Computed values

AgCuPS4 (I-4), As substituting for P, 1 in 5 by HISS → average DOS within approximately ±0.4 eV of the Fermi level 0.480 states/eV per atom